Simulation summary

| Crystal | Symmetry | System | Theory | Remark | Result | measured |
|---|---|---|---|---|---|---|
| Pb3VMnO8 | R3m, no. 160 | - | LDA+U | doubtful | hole mass (harmonic mean over directions) 2.096 m_e | - |
| In2GaAlN4 | Pm, no. 6 | - | optB88-vdW | - | volume 13.6 Å³ per atom | - |
| HfZrCN | R3m, no. 160 | - | LDA | - | density of states within about 0.2 eV of the Fermi level 0.238 states/eV per atom; mean Fermi velocity 8.541 10⁵ m/s | - |
| GeSiO4 | Cmmm, no. 65 | +1.5% uniaxial strain parallel to [100] | HSE06 | - | calculated band gap 4.29 eV | - |
| TiCoSi | Pnma, no. 62 | - | rSCAN | - | density of states within about 0.4 eV of the Fermi level 0.698 states/eV per atom | - |
| YSc4Al2N7 | I4mm | -0.8% biaxial strain in the (100) plane | PBE | - | energy relative to the unstrained cell 1.991 meV/atom; mean in-plane stress, positive in tension -3.383 GPa | - |
| face-centered cubic Pd | - | - | PBE | - | bulk modulus 169 GPa | bulk modulus 180.8 GPa (300 K) |
| Pb2SnTiO6 | R3m, no. 160 | -1% equibiaxial strain in (0001) | PET-OMAD-S (machine-learned potential) | - | energy relative to the unstrained cell 2.284 meV/atom; mean in-plane stress, positive in tension -2.894 GPa | - |